First-principles data

According to rev-vdW-DF2, interstitial boron just below the aluminum-terminated (001) surface of θ-phase CuAl<sub>2</sub> (B coverage of 1.4 atoms/nm², most favorable site at most 2.15 Å beneath the surface) has a height of B above the clean surface's top atoms of -1.11 Å, a distance from B to the nearest Al of 2.16 Å, a distance from B to the nearest Cu of 2.25 Å and a Bader charge of B of -2.45 e.